Simulation summary

According to PBE0-D3(BJ), gaseous BF3(OH2) has a shortest centre–ligand B–F bond length of 1.337 Å, a d_max(B-F), center to ligand of 1.352 Å, a B-O bond distance, center to ligand of 1.777 Å, a q_IAO of the central B of 0.96 e and a q_Bader(B), central atom of 2.47 e.

According to ωB97X-D3(BJ), gaseous TaMeCl4⁻ (doublet, anion of: tetrachloro(methyl)tantalum) has a distance between the tantalum and carbon atoms of 2.146 Å, a shortest center-to-ligand Ta-Cl distance of 2.347 Å, a longest Ta(center)–Cl(ligand) distance of 2.417 Å, a smallest ∠(C–Ta–Cl) of 89 deg, a widest angle at tantalum between Ta–C and Ta–Cl bonds of 115 deg and a smallest angle subtended at tantalum by two bonded chlorine atoms of 90 deg.

At the ωB97X-D3(BJ) level, the transition structure for formation of IrClF₅ and Al(CH₃)₂F via gas-phase ligand exchange of IrF₆ with Al(CH₃)₂Cl (quartet path) shows a r(Al–F) for the bond being formed of 1.68 Å and a Mayer bond order of the forming Al-F bond of 0.96.

At the DFT (PBEsol) level, calcium in an interstitial position in α-Al₂O₃ (in the most stable geometry along its diffusion pathway) (remark: not checked against measurements) shows a relaxation volume at charge +2, Fermi level at the top of the valence band of 22.5 Å3 and a relaxation volume of the defect with charge +2, electron chemical potential at the CBM of 38.9 Å3.

According to LDA on r2SCAN+rVV10 geometries, a shorted capacitor of polar (Pca21) Hf0.5Zr0.5O2 (001) between W(110) electrodes (8 cation planes thick, ordered alloy, bcc W strained to fit the film, abrupt single-domain model, polarization counted from cubic fluorite, with 1/2 O added for each outermost cation at its top interface, polarized away from the top interface) (remark: not checked against measurements) has an electron barrier shift ΔΦ_e at the upper interface (nonstoichiometric minus stoichiometric) of 0.05 eV.

According to DFT (PBEsol), the band of the Si-O stretch of O bonded to Hf and Si (mixed with the symmetric Hf-O stretch of O bonded to Hf and Si; the higher in wavenumber of 2 such; one mode per cell) at the reacting site after the step O-H* + O-HfCl3* → (O)2HfCl2* + HCl (earlier: HfCl4 binds at O-H and loses Cl as HCl) on amorphous SiO2 with 4.1 OH per nm² (1.5 nm² cell) (remark: not checked against measurements; one small patch, and a learned potential made the glass; the product may have lower forms) has an infrared band strength per cell for out-of-plane polarisation of 370 km/mol.

At the ωB97M-V//ωB97X-D3(BJ) level, the gas-phase dissociation MoO2(acac)2 → MoO(acac)2 + O (acac: acetylacetonato) (remark: not checked against measurements) shows a 0 K bond dissociation energy of 4.98 eV.

According to LAK on r2SCAN geometries, an O atom (bonded to 2 In, 1 Ga and 1 Zn; 3.29 Å from the defect) at interstitial H (charge -1; as a hydroxyl; nearest metals Zn at 2.5 Å, In at 2.7 Å, Ga at 2.9 Å, In at 3.0 Å and In at 3.0 Å) in amorphous InGaZnO₄ cooled from the melt at 270 K/ps (remark: such values missed their lab check; a learned potential made the glass; it may ionize in a larger cell; metals trap two of the electrons, and in HSE06 such forms are almost never as stable as charge +1) has a C_Q(¹⁷O) of -2.47 MHz.

At the r2SCAN-D4//ωB97X-D3(BJ) level, gaseous SiOCl2 (name: dichlorooxosilicon) (remark: not checked against measurements) shows an EA_v of 0.42 eV, an adiabatic electron affinity (EA_a) of 1.95 eV and an anion vertical electron detachment energy (VEDE) of 3.13 eV.

At the DFT (PBEsol) level, O at the Σ5 (001) twist grain boundary in bcc Mo (1.01 solute atoms per nm²) (remark: the same calculation in r2SCAN missed its lab check) shows a segregation energy at the most favorable segregation site, referenced to the lowest-energy bulk Mo site (negative means segregation is favorable) of -2.57 eV.

According to transition-state theory on ωB97M-V//r2SCAN+rVV10, the etch step (*Ge)2(*GeH)Ge(SH) + HF(g) + HF(g) → (*Ge)2(*GeH)GeF + HF(g) + H2S(g) (HF replacing SH, with a second HF as the proton's relay) on SH,H-co-terminated Ge(100)-(2×1), one SH and one H per dimer, with same-side placement of every SH in the row (at a site where one Ge atom starts bonded to S at 2.26, Ge at 2.45, Ge at 2.46, Ge at 2.50 Å, 1.28 nm² cell) (remark: r2SCAN+rVV10 missed its lab check on barriers; the products lie above the transition state) has a base-10 logarithm of the forward rate constant in s⁻¹ at 25 °C, with the adsorbed state as the initial state of -3.1, a base-10 logarithm of the forward rate constant in s⁻¹ at 250 °C, with the adsorbed state as the initial state of 3.3 and a base-10 logarithm of the forward rate constant in s⁻¹ at 600 °C, with the adsorbed state as the initial state of 6.7.

According to r2SCAN-D4//ωB97X-D3(BJ), gaseous Ir(iPr-amd) (name: (N,N'-diisopropylacetamidinato)iridium) (remark: not checked against measurements) has a vertical IE of 5.84 eV, an AIE of 5.68 eV and an EA_v of 0.46 eV.